{"compound": "bare siloxane-terminated α-quartz SiO2(0001)", "system": "reaction WF6 → WF5* + F* (dissociative adsorption), computational cell spanning 1.44 nm^2", "method": "RPBE//r2SCAN+rVV10", "remark": "not checked against measurements; another bond may react more easily; may be largely strain", "final-state energy referenced to the separated reactants [eV]": 3.36}
{"compound": "reaction Al(EtCp)(CH3)2* → Al(CH3)2* + (EtCp)* on Al/Ru-terminated RuAl(110)", "method": "rev-vdW-DF2", "remark": "this method missed its lab check; an adsorbate's ring lies on the surface, and has nearly left its metal; further bonds break past the saddle", "energy barrier for the surface reaction from the adsorbed initial state [eV]": 0.12}
{"compound": "*SiFCH3 → *SiCH3 + *F on the Si/Ti-terminated Ti5Si3(0001) facet", "method": "harmonic transition-state theory on RPBE//rev-vdW-DF2", "remark": "the program warned about an electronic state; the barrier may be too low, as DFT didn't follow the whole path", "log10 of the forward rate constant in s⁻¹ at 200 °C": 11.6, "log10 of the forward rate constant in s⁻¹ at 300 °C": 11.8, "log10 of the forward rate constant in s⁻¹ at 400 °C": 12.0, "common logarithm of the rate constant of the back reaction in s⁻¹ per site, at 300 °C and unit coverages": 5.4}
{"compound": "wurtzite BeO with Zn on 25% of the cation sites", "system": "stress-free, one quasi-random Be36Zn12O48 cell", "method": "DFT (LDA)", "remark": "not checked against measurements", "open-circuit LA velocity along c, v_L^D [km/s]": 9.72}
{"compound": "antiferrodistortive O3SrTi", "system": "molybdenum dopant on a titanium site (Mo_Ti), charge -1, spin 3/2, about C4h symmetry", "method": "DD-PBE0 on HSE06 geometries", "remark": "some of the distortion may be the host's own", "total spin population on the Mo atoms [electrons]": 1.76, "total spin population on the O atoms [electrons]": 0.36, "total spin population on the Sr atoms [electrons]": 0.04, "total spin population on the Ti atoms [electrons]": 0.84}
{"compound": "gas-phase protolysis Ru(EtCp)(dmpd) + HCOOH → Ru(HCOO)(dmpd) + EtCpH", "system": "EtCpH: 1-ethylcyclopentadiene, dmpd: 2,4-dimethylpentadienyl", "method": "transition-state theory with Eckart tunneling on ωB97M-V//ωB97X-D3(BJ)", "remark": "this method missed its lab check on rates", "log10(k_∞/cm³ molecule⁻¹ s⁻¹) at 100 °C": -37.5, "log10(k_∞/cm³ molecule⁻¹ s⁻¹) at 200 °C": -32.7, "log10(k_∞/cm³ molecule⁻¹ s⁻¹) at 300 °C": -29.5, "log10(k_∞/cm³ molecule⁻¹ s⁻¹) at 400 °C": -27.3}
{"compound": "P diffusion in the Ru bulk", "method": "DFT (PBEsol)", "remark": "the same calculation in r2SCAN missed its lab check", "energy difference between substitutional P and the most stable state of P there [eV]": 0.00, "energy of substitutional P paired with an Ru-site vacancy, relative to the lowest-energy P state there [eV]": 2.54, "ΔE_int for P (interstitial or interstitialcy, relative to the most stable P state there) [eV]": 3.37}
{"compound": "first intermediate in the cleavage of the Si–O bond of the SiO2 cluster model SiF3-OSiH3 by H3PO4 in aqueous solution", "system": "no further explicit waters, etchant at 1 mol/L, associative path; at this point: adduct", "method": "ωB97M-V/SMD//B3LYP-D4", "Si–O(leaving group) Wiberg bond index": 0.67, "IAO net charge q(Si) of the central atom [e]": 2.04, "net atomic charge of the leaving O from IAO population analysis [e]": -1.01}